When a surface Mo atom (bonded to H and 10 Mo, and to C and Hf of the adsorbate; 0.2 Å above the adsorbate-free surface's top heavy atom) beside reacted Hf(MeCp)2Me(OMe) (rearranged) on uncovered (110) face of molybdenum (coverage 0.65 per nm²) is calculated with r²SCAN+rVV10 (remark: other products may be lower), the bond length Mo-H is 1.84 Å, the shortest bond length Mo-Mo is 2.67 Å, the longest bond length Mo-Mo is 3.23 Å, the bond length Mo-C (to the adsorbate) is 2.39 Å and the bond length Mo-Hf (to the adsorbate) is 2.91 Å.